Formula & Space group & Case & Functional & Remark & Result \\
\hline
orthorhombic Zn$_{8}$S$_{5}$Se$_{3}$ & No. 25 & substitutional Al on the Zn site (site 4 of 5), 1 in every 16 substituted & HSE06 & doubtful: it includes the strain energy of another functional's geometry & substitution energy 1.44 eV \\
monoclinic YPdAs$_{2}$ & No. 12 & neutral missing As atom (4-fold site), supercell size: 32 atoms, reference: pure elements & HSE06 & doubtful: it includes the strain energy of another functional's geometry & formation energy E$_{f}$ 1.44 eV \\
cubic Fe$_{5}$Co$_{3}$ & No. 229 & - & GGA-PBEsol & - & mean atomic volume 11.0 Å³ per atom \\
tetragonal ScHf$_{4}$In$_{5}$ & No. 123 & neutral N interstitial, supercell size: 40 atoms, reference: pure elements & r2SCAN+rVV10 & doubtful: it includes the strain energy of another functional's geometry & formation energy E$_{f}$ -1.30 eV \\